Simulation summary

We ran DFT-r2SCAN on Sc3CrC2N2 (P6_3/mmc, hexagonal) and found that its formation energy is -1.28 eV/atom. When Fe3GaGe2 (P6/mmm, hexagonal) is calculated with DFT-r2SCAN, the formation energy is -0.08 eV/atom.